Compound, Symmetry, System, Functional, Film's refractive index n at 193 nm, Film's extinction coefficient k at 193 nm
CsAuP, Cmce, "gap: own, wavelength: 193, period: 100, width: 30, height: 150", "r²SCAN+rVV10, with independent particles", 1.33, 1.45
WB4, P63/mmc, "gap: HSE06, wavelength: 193, period: 100, width: 30, height: 250", "r²SCAN, with independent particles", 2.72, 1.70
NaI3O8, P-4, "gap: HSE06, wavelength: 193, period: 100, width: 30, height: 220", "r²SCAN with the gap of HSE06, with independent particles", 2.27, 1.15
Bi2OF4, C2/c, "gap: own, wavelength: 193, period: 100, width: 30, height: 150", "r²SCAN+rVV10, with independent particles", 2.52, 1.10
Ni5S4O12Br2, P-1, "gap: HSE06, wavelength: 193, period: 100, width: 30, height: 150", "r²SCAN+U with the gap of HSE06, with independent particles", 2.10, 0.25
NbBiBa2O6, R-3, "gap: G0W0, wavelength: 193, period: 100, width: 30, height: 150", "r²SCAN with the gap of G0W0@r²SCAN, with independent particles", 2.48, 1.68
La2CdGe3, Pnma, "gap: HSE06, wavelength: 193, period: 100, width: 30, height: 150", "PBEsol, with independent particles", 1.06, 2.21
Si2BAs, I-42d, "gap: G0W0, wavelength: 193, period: 100, width: 30, height: 150", "r²SCAN+rVV10 with the gap of G0W0@r²SCAN, with independent particles", 2.12, 3.30
P, P63/mmc, "gap: own, wavelength: 193, period: 100, width: 30, height: 150", "r²SCAN+D4, with independent particles", 2.10, 2.14